Calculated properties

With MACE-MPA-0 (machine-learned potential), we obtain for Sn₂AsTe (No. 166) (remark: without LO-TO splitting) a maximum zone-center phonon frequency (no LO-TO splitting) of 127 1/cm.
Calculations on La₂Ag₂SiSn (No. 156) with PET-OMAD-S (machine-learned potential) (remark: without LO-TO splitting) yield a maximum zone-center phonon frequency (no LO-TO splitting) of 225 1/cm.
With optPBE-vdW, we obtain for MgTi2Mo (P4/mmm) (remark: without LO-TO splitting) a maximum zone-center phonon frequency (no LO-TO splitting) of 281 1/cm.
Calculations on Cs2MnF2Cl4 (I4/mmm) with DFT (PBEsol) (remark: without LO-TO splitting) yield a maximum zone-center phonon frequency (no LO-TO splitting) of 614 1/cm.